DFT results

(010) CuBS2 surface [#33], another cut
functional: r²SCAN+rVV10
surface energy: 0.54 J/m²

(101) Li2UMo2O10 surface [#2]
functional: r2SCAN meta-GGA
surface energy: 0.35 J/m²

Sc3Se4 [Cmmm], (201) surface
functional: r2SCAN meta-GGA
surface energy: 0.46 J/m²

MgScGaO4 [P2/m], (001) surface
functional: r2SCAN meta-GGA
surface energy: 0.51 J/m²

Ca2Ag2Bi2Ge2(OH)2Se7 [P21/m], (001) surface
functional: r²SCAN+rVV10
surface energy: 0.20 J/m²

Fe6Sn2B [P-62m], (10-10) surface
functional: r2SCAN meta-GGA
surface energy: 1.04 J/m²

Sn2Nb2O7 [P1], (100) surface
functional: r²SCAN+rVV10
surface energy: 0.50 J/m²

Cd2TiGeO6 [P21/c], (201) surface
functional: r2SCAN meta-GGA
surface energy: 0.96 J/m²

(001) Ti4GaN2 surface [#63]
functional: r2SCAN meta-GGA
surface energy: 2.21 J/m²

Co3NiPt5 [I4mm], (109) surface
functional: r2SCAN meta-GGA
surface energy: 1.78 J/m²

(001) MnFe6Al surface [#65]
functional: r2SCAN meta-GGA
surface energy: 2.51 J/m²

W3Ir2ZnC [Fd-3m], (110) surface
functional: GGA-PBEsol
surface energy: 2.66 J/m²

(010) Ba2ScIrO3 surface [#63]
functional: r2SCAN meta-GGA
surface energy: 0.60 J/m²

(211) NiGeTe surface [#198], no spin
functional: r2SCAN meta-GGA
surface energy: 0.67 J/m²

(210) KInO2 surface [#33]
functional: r2SCAN meta-GGA
remark: perhaps lowered by a distortion
surface energy: 0.82 J/m²

(310) AgTe3 surface [#229]
functional: r²SCAN+rVV10
remark: perhaps lowered by a distortion
surface energy: 0.39 J/m²